First-principles data

## WTi2Si2C5 (R3m), neutral Si vacancy (site 1 of 2), 40-atom cell, from the pure elements
PET-OMat-S (machine-learned potential) results
defect formation energy: 5.8 eV

## U4ReOsAl6 (P-3m1)
rVV10 results
ΔE_f: -0.3 eV per atom

## orthorhombic HfGa3 (Fmmm, No. 69)
r2SCAN meta-GGA results
mean density of states in a window of roughly ±0.4 eV centred on E_F: 0.260 states/eV per atom

## tetragonal ScTi2Al4 (I4/mmm, No. 139), neutral antisite Al on the Ti sublattice, 28-atom supercell
DFT-LDA results
mean density of states in a window of roughly ±0.4 eV centred on E_F: 0.832 states/eV per atom

## trigonal TiPd7Cu4 (P-3m1, No. 164)
r2SCAN meta-GGA results
unit-cell parameter a: 4.285 Å
c: 10.48 Å
mass density: 10.43 g/cm3
mean nearest-neighbour (NN) spacing: 2.532 Å
shortest nearest-neighbor distance: 2.480 Å

## orthorhombic Sr2Rh4CuSb3 (C222, No. 21), Co dopant on a Rh site (site 1 of 3), substituted fraction x = 1/12
MACE-MPA-0 (machine-learned potential) results
ΔE_sub: 1.0 eV

## YMn3Al4O12 (Im-3)
HSE06 hybrid DFT results
remark: not the ground state
net spin moment: 0.6 μB/atom

## Pt5PbSi (P4/mmm), Al substituting for Si, 1 in 4
LDA+SOC results
mean density of states in a window of roughly ±0.4 eV centred on E_F: 0.324 states/eV per atom